Within r²SCAN, Se on Ge's site at the 90° Shockley partial in Ge in Fd-3m (Burgers vector 1/6⟨112⟩, line along ⟨110⟩, glide plane (111), core structure: glide set, with the double-period reconstruction, one defect per 16.1 Å of line) is found to have a shortest interatomic distance from Se in the bulk crystal (charge state +1) of 2.62 angstrom, a Lowdin charge of Se, bulk defect in charge state +1 of 0.03 e and a Hirshfeld magnetic moment of Se in the bulk in charge state +1 of 0.04 Bohr magnetons.